DFT results

monoclinic K3NaCu2As2 (Pm, No. 6) by PBEsol => computed maximum bandgap in the neighbourhood of the Fermi energy 0.872 eV, computed E_gap (HOMO-LUMO) 0.872 eV
(1 1 0)-oriented cubic LiCaCoH6 surface (F-43m, No. 216), 9.4 Å thick by HSE06 => computed E_g (direct) 4.401 eV